Calculated properties

tetragonal SSe<sub>2</sub>TeZn<sub>4</sub> (I-42m) by PET-MAD-S 1.6+D3(BJ) (machine-learned potential) → lowest optical phonon at the zone centre (negative if imaginary) 70.84 cm⁻¹, mean lattice thermal conductivity at 300 K 14.61 W/(m K), lattice thermal conductivity across the c axis at 300 K 14.77 W/(m K), lattice thermal conductivity along the c axis at 300 K 14.30 W/(m K), mean lattice thermal conductivity at 300 K with a single isotope of each element 15.31 W/(m K)
orthorhombic PSeV (Immm), in the NbPSe lattice by SevenNet-0 (machine-learned potential) → lowest optical phonon at the zone centre (negative if imaginary) 82.39 cm⁻¹
rhombohedral In<sub>3</sub>ScSe<sub>6</sub> (R3) by r2SCAN → lowest optical phonon at the zone centre (negative if imaginary) 54.76 cm⁻¹
BiCuSeO (P4/nmm), +0.75% biaxial strain in the (001) plane by PBEsol → lowest optical phonon at the zone centre (negative if imaginary) 49.43 cm⁻¹